TiSHCl (space group R3m), +1.6% biaxial strain in (0001), no Poisson relaxation by HSE06+D3 => electron effective mass 2.10 m_e
BaCF (space group C2/m), applied [100]–[010] shear of +3% by PBEsol => electron effective mass 0.90 m_e
AlGa2InSb4 (space group Aem2) by r2SCAN => electron effective mass 0.04 m_e
KRbC2 (space group P-1) by r2SCAN => electron effective mass 1.69 m_e
TiPbP2O8 (space group C2/m) by PBEsol+U (remark: doubtful) => electron effective mass 2.09 m_e
ZrMgO3 (space group P4mm), in the MgTiO3 lattice by WC => electron effective mass 0.41 m_e
NO2 (space group P-1), pressure: 1.5 GPa by r2SCAN+D3(BJ) (remark: doubtful) => electron effective mass 2.71 m_e
RbKCdO2 (space group I4mm) by PBEsol+D3(BJ) => electron effective mass 0.66 m_e
ScSbY2O6 (space group R3) by r2SCAN (remark: doubtful) => electron effective mass 3.67 m_e
GaAl4BP6 (space group Cm), +1% uniaxial strain along [010] by HSE06 => electron effective mass 0.37 m_e
LuY2La3O9 (space group P3m1), -2.25% biaxial strain in (10-10), no Poisson relaxation by SG4 => electron effective mass 1.90 m_e
Al6AsN5 (space group P31m) by LDA => electron effective mass 0.28 m_e
C6H11NO2 (space group P-1), uniaxial [010] strain of +1.5% by HSE06+D3(BJ) (remark: doubtful: a label or description may not fit the structure that was computed) => electron effective mass 2.06 m_e
GaInZnSe3Te (space group P1), +2.4% [100] uniaxial strain, lateral dimensions fixed by r2SCAN => electron effective mass 0.15 m_e
Zn5PbTe6 (space group P3m1) by r2SCAN+D3(BJ) => electron effective mass 0.68 m_e
Pd2ZrO6 (space group P-31m) by vdW-DF (remark: doubtful) => electron effective mass 0.77 m_e
AlInZn3S6 (space group R3) by HSE06 => electron effective mass 0.25 m_e
MgCdH4F8 (space group F222) by r2SCAN => electron effective mass 0.57 m_e
Sr3In3Ge2TaO14 (space group P321) by r2SCAN-L => electron effective mass 0.42 m_e
Y2Zr2S7 (space group Fd-3m) by r2SCAN => electron effective mass 0.44 m_e
Se3S2 (space group Cc) by rev-vdW-DF2 => electron effective mass 0.70 m_e
BiOI, freestanding sheet, biaxial in-plane strain ε = +2.25% by rSCAN => electron effective mass 0.19 m_e
InGaAl5As7 (space group R3m) by PBEsol => electron effective mass 0.08 m_e
Al4Ga3InAs8 (space group R3m) by r2SCAN => electron effective mass 0.09 m_e